RhSn2(311) (Fm-3m) (d_slab = 11.4 Å) was studied in HSE12s, where its electronic DOS in a window of about ±0.2 eV centered on the Fermi energy equals 0.360 states/eV per atom.

RbAg3Se2(110) (C2/m) (d_slab = 8.3 Å) was studied in HSE06, where its ionization potential (IP) equals 4.70 eV.

A nanosheet of Bi2Sb2S3Te3 (P2/m) (3-layer) was studied in HSE06+D3, where its ionization potential (IP) equals 5.27 eV.

Sr2AuN(11-20) (R3m) (d_slab = 5.7 Å) was studied in optB88-vdW (remark: doubtful: it includes the strain energy of another functional's geometry), where its surface energy γ equals 1.07 J m-2.

Within HISS, Sc4WRu5(110) (P4/mmm) (d_slab = 6.6 Å) is found to have a calculated bandgap energy of 0.00 eV.

The (010) surface of YScInN3 (Pmmn) (11.8 Å film) was studied in r²SCAN, where its ionization potential (IP) equals 3.92 eV.

Within r2SCAN+D3(BJ), a nanosheet of Mg2SeI2 (R-3m) (number of layers: 1) is found to have an ionization potential (IP) of 6.43 eV.

Within PET-OMat-S (machine-learned potential), SrMnTeO6 (P312) is found to have a compression modulus of 95 GPa.

Within r2SCAN+D3(BJ)-ATM+SOC, a V_Ag[0] center in Sc4Au2AgGa (R-3m) (cell size N_atoms = 32) is found to have an electronic DOS in a window of about ±0.4 eV centered on the Fermi energy of 0.765 states/eV per atom.

Within r²SCAN, Ba2Pt(11-20) (R-3m) (d_slab = 11.3 Å) is found to have a surface energy γ of 0.52 J m-2.

Within LAK, a Sn_Al center in CuAlBr4 (P-42c) (1/4 substitution) is found to have a largest single-site spin moment (m_max) of 0.177 μ_B.

Within HISS, RhCu5Al6(010) (Cmmm) (d_slab = 12.6 Å) (remark: doubtful: it includes the strain energy of another functional's geometry) is found to have a surface energy γ of 1.20 J m-2.